Calculated properties

1. tetragonal CaFeIrGe2 (I-4m2): vdW-DF2 DOS near EF (about ±0.2 eV) 0.805 states/eV per atom, spin polarisation in the vicinity of the Fermi level -54.14 %, largest single-site spin moment (m_max) 1.654 Bohr magnetons